At the HISS level, LaFe2Si [No. 166] (remark: doubtful) shows a min. optical phonon freq. at Γ (imag. as negative) of 68.43 1/cm.
At the DFT (PBEsol) level, GaAl2P3 [No. 44] (under uniaxial strain of -2% in the [100] direction) shows a min. optical phonon freq. at Γ (imag. as negative) of 110.5 1/cm, an orientationally averaged electronic relative permittivity εr,∞ of 9.021, an isotropic average of the lattice thermal conductivity tensor at room temperature of 39.34 W/m-K, an average κL at room temperature (isotopically pure) of 40.22 W/m-K and a directionally averaged long-wavelength refractive index of 3.004.
According to HSE06 hybrid DFT, La2Co2Al [Immm] has a min. optical phonon freq. at Γ (imag. as negative) of 70.44 1/cm.
According to DFT (PBEsol), LiFeHf2O6 [No. 146] has a min. optical phonon freq. at Γ (imag. as negative) of 118.1 1/cm.